We ran DFT-PBE on the (110) surface of zinc-blende copper(I) chloride (3.8 Å slab) and found that its calculated minimum vertical band gap is 1.395 eV. In experiments on bulk CuCl (sphalerite, F-43m), the band gap is 3.4 eV (4.2 K, direct).